Simulation summary

At the DD-RSH-CAM level, a Bi-on-Mg antisite (Bi_{Mg}) in BiMgVO₅ in P2₁/c shows a transition level above valence band (+1/0) of 3.80 eV and a transition level below conduction band (+1/0) of 1.84 eV.

Experimentally, Mn (I-43m) has a work function of 3.9 eV (polycrystal, preferred literature value). According to r2SCAN, a (211)-oriented surface of Mn in I4̄3m (Mn (out of 6 Mn) termination above Mn) has a work function of 3.8 eV.

According to r²SCAN with HSE06 band edges, the Y self-interstitial (Yᵢ) in pyrochlore Y₂Ge₂O₇ (remark: further charges may be stable) has a zero phonon line (hole capture at charge +2) of 3.11 eV, a relaxation energy (hole capture at charge +2) of 0.53 eV, an emission peak if radiative (hole capture at charge +2) of 2.58 eV and an emission width at 300 K (hole capture at charge +2) of 0.60 eV.

According to r2SCAN, a (110)-oriented surface of YVO₂(SeO₃)₂ in Aem2 (O termination above O and O) has a filled surface states above valence top of 0.23 eV, an empty surface states below conduction bottom of 0.12 eV and a tensile surface stress averaged over directions of 0.4 N/m.

At the r2SCAN level, the (02-21) surface of BaGe7P12 in R-3 (ending in half a plane of Ge over P) shows a work function of 5.0 eV.

At the r2SCAN level, a (110)-oriented surface of tetragonal spinel CuMn₂O₄ (Cu termination above 2 O and, on the other side, 2 O termination above 2 Mn) shows a mean surface energy of 0.62 J/m² and a mean tensile surface stress averaged over directions of 1.7 N/m.

At the r²SCAN with HSE06 band edges level, substitutional Eu on the Sr site (Eu_{Sr}) in Ba₂SrWO₆ in R3̄ (at the chemical potential limit most favorable to the defect) (remark: Its formation energy is below zero at every Fermi level, so either the crystal takes up this defect in bulk, or a competing phase that would limit it isn't listed) shows a formation energy with Fermi level in mid gap of -1.16 eV.

According to r²SCAN with HSE06 band edges, interstitial N in Li8N2Te in I41md has a transition level above valence band (-1/-2) of 2.90 eV, a transition level below conduction band (-1/-2) of 0.49 eV, a transition level above valence band (-2/-3) of 3.16 eV and a transition level below conduction band (-2/-3) of 0.23 eV.

According to r2SCAN, a (112̄0)-oriented surface of SrTiSi₃O₉ in P6̄c2 (O termination above half a plane of Si₂O₆, Si and 2 O) has an outer atoms move out from slab middle (O) of 0.96 Å.

According to r2SCAN, the (11-2) surface of Ca4ZrTi3Si4O20 in P-1 (ending in 4 O over 4 O and Ca4ZrTi3Si4O4) has a surface energy of 0.8 J/m².

At the HSE06 level, the Al self-interstitial (Alᵢ) in half-Heusler LiAlGe (remark: further charges may be stable) shows a transition level above valence band (+1/0) of 0.40 eV and a transition level below conduction band (+1/0) of 0.01 eV.

According to r2SCAN, a (011̄)-oriented surface of Gd₅Y₁₁O₂₄ in P1 (O termination above GdO, O and Y₂O, from the bulk band edges) has an electron affinity of 0.8 eV.

According to r²SCAN+rVV10, the (112) surface of InSn2Sb in I-42d (ending in 2 Sn over InSb) has a work function of 4.3 eV.

According to r2SCAN, the neutral vacancy (V_{Zr}) in ω-Zr in P6/mmm (Wyckoff position 2d (1/3, 2/3, 0.5), Zr-rich conditions) has a unrelaxed formation energy of 2.35 eV and a change of net moment of 0.0 μB.

According to r²SCAN with HSE06 band edges, substitutional N on the S site (N_{S}) in CaB₄S₇ in Pmn2₁ (crystallographic site 4b, atomic coordinates (0.24, 0.84, 0.51)) (remark: further charges may be stable) has a zero phonon line (electron capture at charge 0) of 3.19 eV, a relaxation energy (electron capture at charge 0) of 0.39 eV, a mean phonon energy (electron capture at charge 0) of 51 meV, a lower bound on the Huang Rhys factor (electron capture at charge 0) of 7.6, a classical barrier to nonradiative capture (electron capture at charge 0) of 5.02 eV and an emission peak if radiative (electron capture at charge 0) of 2.80 eV.

According to r2SCAN, the (101) surface of URuSb2 in P4/nmm (ending in Sb over RuSb) has a moment within spheres of topmost atoms (U) of 2.37 μB.

According to HSE06, a (010)-oriented surface of Sc₂Se₃ in Fddd (Sc₂Se₃ termination above Sc₂Se₃, from the bulk band edges) has an electron affinity of 4.3 eV.

At the DD-RSH-CAM level, a S-on-Hg antisite (S_{Hg}) in HgCd₂S₃ in Cmc2₁ shows a transition level above valence band (+2/+1) of 0.29 eV, a transition level below conduction band (+2/+1) of 1.77 eV, a transition level above valence band (+1/0) of 1.09 eV, a transition level below conduction band (+1/0) of 0.97 eV, a transition level above valence band (0/-1) of 1.86 eV and a transition level below conduction band (0/-1) of 0.20 eV.

At the PBE0 level, In on Sn's site next to N on O's site in rutile SnO2 in P42/mnm (remark: In_Sn–N_O(+4) may not be converged) shows a transition level above valence band (+4/+3) of 1.56 eV.

According to HSE06, the C–Zn complex (C_{Al}–Zn_{Al}) in alpha-Al₂O₃ (remark: C_Al–Zn_Al(-3) has rearranged away from the named sites; the host may rearrange around C_Al–Zn_Al(-3)) has a transition level above valence band (-2/-3) of 6.07 eV and a transition level below conduction band (-2/-3) of 2.04 eV.

At the r²SCAN+U level, a (011̄2)-oriented surface of AgCoF₃ in R3̄c (F termination above Co, from the bulk band edges) shows an electron affinity of 4.1 eV.

According to r2SCAN, a (112̄0)-oriented surface of Bi₆TeO₁₂ in R3̄ (Bi termination above O and O) has a surface energy of 0.3 J/m².

At the r²SCAN+rVV10 with HSE06 band edges level, the Te self-interstitial (Teᵢ) in CsNaTe in P4/nmm (at the chemical potential limit most favorable to the defect) (remark: further charges may be stable) shows a formation energy with Fermi level in mid gap of 1.14 eV.

At the r2SCAN level, a (110)-oriented surface of Ca₂NbN₃ in C2/c (Ca termination above N and Ca) shows an empty surface states below conduction bottom of 0.23 eV and a tensile surface stress averaged over directions of 0.8 N/m.

According to r²SCAN+U, a (010)-oriented surface of NiV₂Te₂O₁₀ in P1̄ (Te termination above O) has a surface energy of 0.7 J/m².

According to r²SCAN+U, Ba₃Mo₂O₂(PO₄)₄ in P1̄ has an energy above hull of 0.0 meV/atom and a density of 4.29 g/cm³.

According to HSE06, a (101̄)-oriented surface of Ba₂V₃O₉ in P2₁ (O (out of BaO) termination above Ba (out of BaO) and O, from the bulk band edges) has an electron affinity of 3.0 eV.

According to r²SCAN+rVV10, a (102)-oriented surface of BiInS₃ in Pnma (S termination above Bi) has a surface energy of 0.5 J/m².

At the r2SCAN level, a (101̄1)-oriented surface of YNi₄B in P6/mmm (half a plane of Y termination above Ni) shows a tensile surface stress averaged over directions of 1.7 N/m.

At the HSE06 level, a (100)-oriented surface of KAgF₄ in I4/mcm (2 F termination above KAg, from the bulk band edges) shows an electron affinity of 5.9 eV.

At the r²SCAN with HSE06 band edges level, substitutional La on the Sr site (La_{Sr}) in ordered Sr₀.₂₅Ca₀.₇₅HfO₃ in Pm (at the chemical potential limit most favorable to the defect) (remark: further charges may be stable) shows a formation energy with Fermi level at valence band top (charge +1) of -4.87 eV and a formation energy with Fermi level at valence band top (charge -1) of 6.90 eV.

At the r2SCAN level, a (201)-oriented surface of melilite-type Pr₂Be₂GeO₇ (half a plane of O termination above half a plane of O and O, from the bulk band edges) (remark: 4f levels left out) shows an ionization energy of 6.3 eV.